Task: estimate the r2SCAN result for the Pd-Pt-In compound PdPt9In2 (#123).
Answer: average Bader volume of Pd 13.7 Å³, average Bader volume of Pt 16.8 Å³ and average Bader volume of In 12.6 Å³

Task: estimate the r2SCAN result for the Ca-Au-Zn compound CaAu2Zn9 (#141).
Answer: average Bader volume of Ca 14.7 Å³, average Bader volume of Au 22.4 Å³ and average Bader volume of Zn 15.2 Å³

Q: What does r2SCAN give for the Zr-Cu-Zn compound Zr6Cu7Zn16 (#225)?
A: The average Bader volume of Zr is 16.5 Å³, the average Bader volume of Cu is 14.3 Å³ and the average Bader volume of Zn is 14.5 Å³.

Task: estimate the r2SCAN result for RbTlH4P2O8 (#4).
Answer: average Bader volume of Rb 26.9 Å³, average Bader volume of Tl 30.9 Å³, average Bader volume of H 1.2 Å³, average Bader volume of P 2.9 Å³ and average Bader volume of O 17.5 Å³

Task: estimate the r²SCAN+U result for the rubidium sodium neptunium chloride RbNaNpCl5 (#15).
Answer: average Bader volume of Rb 30.6 Å³, average Bader volume of Na 10.3 Å³, average Bader volume of Np 21.3 Å³ and average Bader volume of Cl 38.5 Å³

Task: estimate the r2SCAN result for Ba2Se3O8 (#2).
Answer: average Bader volume of Ba 24.9 Å³, average Bader volume of Se 17.6 Å³ and average Bader volume of O 17.2 Å³

Task: estimate the r²SCAN+rVV10 result for SbH3F8 (P21).
Answer: average Bader volume of Sb 8.3 Å³, average Bader volume of H 1.0 Å³ and average Bader volume of F 15.1 Å³

Q: What does r2SCAN give for the hafnium titanium gold nitride HfTiAuN (#63)?
A: The average Bader volume of Hf is 13.0 Å³, the average Bader volume of Ti is 9.9 Å³, the average Bader volume of Au is 22.7 Å³ and the average Bader volume of N is 11.8 Å³.